Crystal, Case, Functional, Remark, Result
"Cu–Ta pair (neutral atoms, isolated)", "head-on impact, CM-frame energies, lowest electronic state obtained", scalar-relativistic CCSD(T), not checked against measurements, classical turning point at 300 eV 0.856 angstrom
an isolated pair of neutral Sb and Ir atoms, "lowest electronic state found, head-on collision, by centre-of-mass energy", scalar-relativistic Hartree-Fock, "not checked against measurements; lacks spin-orbit coupling, which matters here", classical turning point at 1 eV 2.168 angstrom; classical turning point at 3 eV 2.018 angstrom; classical turning point at 10 eV 1.792 angstrom; classical turning point at 30 eV 1.552 angstrom; classical turning point at 100 eV 1.272 angstrom; classical turning point at 300 eV 1.014 angstrom
"Sc–Pb pair (neutral atoms, isolated)", "head-on impact, CM-frame energies, lowest electronic state obtained", scalar-relativistic CCSD(T), "not checked against measurements; lacks spin-orbit coupling, which matters here", classical turning point at 1 eV 2.166 angstrom; classical turning point at 3 eV 2.004 angstrom; classical turning point at 10 eV 1.753 angstrom; classical turning point at 30 eV 1.486 angstrom; classical turning point at 100 eV 1.169 angstrom
"Cr–Rh pair (neutral atoms, isolated)", "head-on impact, CM-frame energies, lowest electronic state obtained", scalar-relativistic LDA, not checked against measurements, classical turning point at 1000 eV 0.596 angstrom; classical turning point at 3000 eV 0.4151 angstrom
"Kr–Lu pair (neutral atoms, isolated)", "head-on impact, CM-frame energies, lowest electronic state obtained", scalar-relativistic LDA, not checked against measurements, classical turning point at 1 eV 2.373 angstrom; classical turning point at 3 eV 2.097 angstrom; classical turning point at 10 eV 1.780 angstrom; classical turning point at 30 eV 1.488 angstrom; classical turning point at 100 eV 1.178 angstrom; classical turning point at 300 eV 0.919 angstrom
"O–Zr pair (neutral atoms, isolated)", "head-on impact, CM-frame energies, lowest electronic state obtained", scalar-relativistic PBE0, not checked against measurements, classical turning point at 1 eV 1.281 angstrom; classical turning point at 3 eV 1.249 angstrom; classical turning point at 10 eV 1.164 angstrom; classical turning point at 30 eV 1.026 angstrom; classical turning point at 100 eV 0.833 angstrom; classical turning point at 300 eV 0.643 angstrom
"I–Bi pair (neutral atoms, isolated)", "head-on impact, CM-frame energies, lowest electronic state obtained", scalar-relativistic PBE0, "not checked against measurements; lacks spin-orbit coupling, which matters here", classical turning point at 1 eV 2.194 angstrom; classical turning point at 3 eV 2.096 angstrom; classical turning point at 10 eV 1.899 angstrom; classical turning point at 30 eV 1.645 angstrom; classical turning point at 100 eV 1.332 angstrom
"Sc–Kr pair (neutral atoms, isolated)", "head-on impact, CM-frame energies, lowest electronic state obtained", scalar-relativistic MP2, not checked against measurements, classical turning point at 1 eV 2.418 angstrom; classical turning point at 3 eV 2.077 angstrom; classical turning point at 10 eV 1.730 angstrom; classical turning point at 30 eV 1.411 angstrom; classical turning point at 100 eV 1.078 angstrom; classical turning point at 300 eV 0.808 angstrom
"Rh–I pair (neutral atoms, isolated)", "head-on impact, CM-frame energies, lowest electronic state obtained", scalar-relativistic CCSD(T), not checked against measurements, classical turning point at 1 eV 1.933 angstrom; classical turning point at 3 eV 1.854 angstrom; classical turning point at 10 eV 1.691 angstrom; classical turning point at 30 eV 1.485 angstrom; classical turning point at 100 eV 1.225 angstrom
"He–Ge pair (neutral atoms, isolated)", "head-on impact, CM-frame energies, lowest electronic state obtained", scalar-relativistic PBE0, not checked against measurements, classical turning point at 1000 eV 0.2293 angstrom; classical turning point at 3000 eV 0.1299 angstrom
"Li–Na pair (neutral atoms, isolated)", "head-on impact, CM-frame energies, lowest electronic state obtained", scalar-relativistic Hartree-Fock, not checked against measurements, classical turning point at 1 eV 2.014 angstrom; classical turning point at 3 eV 1.530 angstrom; classical turning point at 10 eV 1.069 angstrom; classical turning point at 30 eV 0.802 angstrom; classical turning point at 100 eV 0.557 angstrom; classical turning point at 300 eV 0.3323 angstrom
"Be–Pt pair (neutral atoms, isolated)", "head-on impact, CM-frame energies, lowest electronic state obtained", scalar-relativistic r2SCAN, "not checked against measurements; lacks spin-orbit coupling, which matters here", classical turning point at 1 eV 1.400 angstrom; classical turning point at 3 eV 1.341 angstrom; classical turning point at 10 eV 1.209 angstrom; classical turning point at 30 eV 1.030 angstrom; classical turning point at 100 eV 0.798 angstrom
an isolated pair of neutral Mn and Ta atoms, "lowest electronic state found, head-on collision, by centre-of-mass energy", scalar-relativistic MP2, "not checked against measurements; lacks spin-orbit coupling, which matters here; less sure, as one determinant describes the pair poorly", classical turning point at 100 eV 1.021 angstrom
"Mg–Br pair (neutral atoms, isolated)", "head-on impact, CM-frame energies, lowest electronic state obtained", scalar-relativistic LDA, not checked against measurements, classical turning point at 3000 eV 0.3116 angstrom
an isolated pair of neutral Te and Hf atoms, "lowest electronic state found, head-on collision, by centre-of-mass energy", scalar-relativistic ωB97M-V, "not checked against measurements; lacks spin-orbit coupling, which matters here", classical turning point at 1 eV 1.988 angstrom; classical turning point at 3 eV 1.923 angstrom; classical turning point at 10 eV 1.776 angstrom; classical turning point at 30 eV 1.557 angstrom; classical turning point at 100 eV 1.257 angstrom
"Ne–Pd pair (neutral atoms, isolated)", "head-on impact, CM-frame energies, lowest electronic state obtained", scalar-relativistic CCSD(T), not checked against measurements, classical turning point at 1000 eV 0.4846 angstrom; classical turning point at 3000 eV 0.3178 angstrom
"Cs–Ir pair (neutral atoms, isolated)", "head-on impact, CM-frame energies, lowest electronic state obtained", scalar-relativistic CCSD(T), "not checked against measurements; less sure, as one determinant describes the pair poorly", classical turning point at 1000 eV 0.771 angstrom; classical turning point at 3000 eV 0.568 angstrom
"Cl–Fe pair (neutral atoms, isolated)", "head-on impact, CM-frame energies, lowest electronic state obtained", scalar-relativistic PBE0, not checked against measurements, classical turning point at 1 eV 1.574 angstrom; classical turning point at 3 eV 1.506 angstrom; classical turning point at 10 eV 1.358 angstrom; classical turning point at 30 eV 1.153 angstrom; classical turning point at 100 eV 0.891 angstrom; classical turning point at 300 eV 0.690 angstrom
"P–Cu pair (neutral atoms, isolated)", "head-on impact, CM-frame energies, lowest electronic state obtained", scalar-relativistic CCSD(T), not checked against measurements, classical turning point at 1000 eV 0.4704 angstrom; classical turning point at 3000 eV 0.3154 angstrom
"Br–Nb pair (neutral atoms, isolated)", "head-on impact, CM-frame energies, lowest electronic state obtained", scalar-relativistic r2SCAN, not checked against measurements, classical turning point at 1000 eV 0.630 angstrom; classical turning point at 3000 eV 0.4529 angstrom
"Ar–Rb pair (neutral atoms, isolated)", "head-on impact, CM-frame energies, lowest electronic state obtained", scalar-relativistic ωB97M-V, not checked against measurements, classical turning point at 1000 eV 0.541 angstrom; classical turning point at 3000 eV 0.3663 angstrom
"Mn–Te pair (neutral atoms, isolated)", "head-on impact, CM-frame energies, lowest electronic state obtained", scalar-relativistic CCSD(T), "not checked against measurements; less sure, as one determinant describes the pair poorly", classical turning point at 30 eV 1.408 angstrom
"Cl–Rh pair (neutral atoms, isolated)", "head-on impact, CM-frame energies, lowest electronic state obtained", scalar-relativistic PBE0, not checked against measurements, classical turning point at 1000 eV 0.557 angstrom; classical turning point at 3000 eV 0.3812 angstrom
"Ne–V pair (neutral atoms, isolated)", "head-on impact, CM-frame energies, lowest electronic state obtained", scalar-relativistic Hartree-Fock, not checked against measurements, classical turning point at 1000 eV 0.401 angstrom; classical turning point at 3000 eV 0.2475 angstrom
"Si–Pb pair (neutral atoms, isolated)", "head-on impact, CM-frame energies, lowest electronic state obtained", scalar-relativistic CCSD(T), not checked against measurements, classical turning point at 300 eV 0.837 angstrom
"Ti–Nb pair (neutral atoms, isolated)", "head-on impact, CM-frame energies, lowest electronic state obtained", scalar-relativistic MP2, "not checked against measurements; less sure, as one determinant describes the pair poorly", classical turning point at 300 eV 0.801 angstrom
an isolated pair of neutral Li and Be atoms, "lowest electronic state found, head-on collision, by centre-of-mass energy", scalar-relativistic r2SCAN, not checked against measurements, classical turning point at 1 eV 1.694 angstrom; classical turning point at 3 eV 1.406 angstrom; classical turning point at 10 eV 0.933 angstrom; classical turning point at 30 eV 0.623 angstrom; classical turning point at 100 eV 0.3975 angstrom; classical turning point at 300 eV 0.231 angstrom
"Ru–Ir pair (neutral atoms, isolated)", "head-on impact, CM-frame energies, lowest electronic state obtained", scalar-relativistic r2SCAN, "not checked against measurements; lacks spin-orbit coupling, which matters here", classical turning point at 1 eV 1.740 angstrom; classical turning point at 3 eV 1.679 angstrom; classical turning point at 10 eV 1.552 angstrom; classical turning point at 30 eV 1.387 angstrom; classical turning point at 100 eV 1.170 angstrom
"Sr–Sb pair (neutral atoms, isolated)", "head-on impact, CM-frame energies, lowest electronic state obtained", scalar-relativistic LDA, not checked against measurements, classical turning point at 1 eV 2.211 angstrom; classical turning point at 3 eV 2.069 angstrom; classical turning point at 10 eV 1.820 angstrom; classical turning point at 30 eV 1.541 angstrom; classical turning point at 100 eV 1.223 angstrom; classical turning point at 300 eV 0.945 angstrom
an isolated pair of neutral Sn and I atoms, "lowest electronic state found, head-on collision, by centre-of-mass energy", scalar-relativistic LDA, not checked against measurements, classical turning point at 1 eV 2.038 angstrom; classical turning point at 3 eV 1.960 angstrom; classical turning point at 10 eV 1.791 angstrom; classical turning point at 30 eV 1.556 angstrom; classical turning point at 100 eV 1.258 angstrom; classical turning point at 300 eV 1.002 angstrom
an isolated pair of neutral Xe and Lu atoms, "lowest electronic state found, head-on collision, by centre-of-mass energy", scalar-relativistic PBE0, not checked against measurements, classical turning point at 1 eV 2.667 angstrom; classical turning point at 3 eV 2.325 angstrom; classical turning point at 10 eV 1.959 angstrom; classical turning point at 30 eV 1.629 angstrom; classical turning point at 100 eV 1.284 angstrom; classical turning point at 300 eV 1.001 angstrom
"Co–Zr pair (neutral atoms, isolated)", "head-on impact, CM-frame energies, lowest electronic state obtained", scalar-relativistic LDA, not checked against measurements, classical turning point at 1000 eV 0.593 angstrom; classical turning point at 3000 eV 0.4137 angstrom